[HSE06] Ca7Bi3O2 (I4/mmm): mean density of states in a window of roughly ±0.4 eV centred on EF = 0.337 states/eV per atom
[AM05] Y4CGa2 (I4/mmm) (remark: doubtful: it includes the strain energy of another functional's geometry): E_form = -0.5 eV per atom
[rVV10] C12Cl8N4O2 (C2/m): theoretical minimum direct band gap = 0.959 eV
[optB86b-vdW] Ru7RhNi2 (P3m1) (remark: doubtful: it includes the strain energy of another functional's geometry): E_form = 0.1 eV per atom
[r²SCAN] CrPt2Al (P4/mmm), on the lattice of CrPt2Ga: mean nearest-neighbour distance = 2.726 Å, ⟨d⟩ from the Al site to its 12 NNs = 2.757 Å
[WC] V4Co5Sb5 (I-4), +1% equibiaxial strain in (100): theoretical minimum direct band gap = 0.848 eV
[MACE-MPA-0+D3(BJ) (machine-learned potential)] Sr4PBiS (I4mm): mean atomic volume = 34 Å³ per atom
[HSE06] FeGa2Al6 (P-62m): mean atomic volume = 16 Å³ per atom
[TM] Sn2VSSe5 (P3m1): magnetic moment per atom = 0.1 μB/atom
[r²SCAN] PdAuAl2 (P-3m1), using the PdAuIn2 cell parameters: C13 = 14.09 GPa, C33 = 154.6 GPa, C44 = 1.85 GPa, Poisson's ratio (Voigt–Reuss–Hill average) = 0.326
[SG4] Cu9In2Ge (I4/mmm), I4/mmm atomic arrangement with 67% mixed pairs (remark: doubtful: it includes the strain energy of another functional's geometry): E_form = 0.0 eV per atom
[LDA] RhIn2 (I4/mcm) (remark: doubtful: it includes the strain energy of another functional's geometry): E_form = -0.3 eV per atom
[optB88-vdW] Au9Li (Pmmm) (remark: doubtful: it includes the strain energy of another functional's geometry): E_form = -0.1 eV per atom
[HISS] NbPd (P4/nmm): bulk modulus B0 = 213 GPa
[PBEsol] GaBPAs (R3m), +2.4% equibiaxial strain in (0001): mean atomic volume = 17 Å³ per atom
[PBEsol] HfZrPt12In2 (I4/mmm): bulk modulus B0 = 238 GPa
[r²SCAN] VAg6In (P4/mmm) (remark: not the ground state): mean atomic volume = 18 Å³ per atom
[HSE06] Ag2FeGeSe4 (Pmn2_1) (remark: not the ground state): largest single-site spin moment (m_max) = 3.459 Bohr magnetons
[PBEsol+SOC] Au2CuIn (P4/mmm): mean density of states in a window of roughly ±0.2 eV centred on EF = 0.296 states/eV per atom
[PBEsol] NbCu3Al (Cmcm), +0.75% axial strain in the [001] direction: mean density of states in a window of roughly ±0.2 eV centred on EF = 0.456 states/eV per atom, strain energy = 0.219 meV atom⁻¹, uniaxial stress (tension positive) = 0.714 GPa
[SevenNet-l3i5 (machine-learned potential)] Sr4Ni3PdIn4 (Pm), +1% biaxial strain in the (010) plane: mean atomic volume = 25 Å³ per atom
[mBEEF] Ti2Ru6C (Fm-3m): mean atomic volume = 13 Å³ per atom
[PBEsol] UPd2Sn2 (I4/mmm): mean density of states in a window of roughly ±0.4 eV centred on EF = 1.798 states/eV per atom, largest single-site spin moment (m_max) = 2.434 Bohr magnetons
[PET-OMAD-S (machine-learned potential)] Ga3Al2P4Sb (Imm2): softest optical mode frequency at q = 0 (negative if unstable) = 53.99 cm⁻¹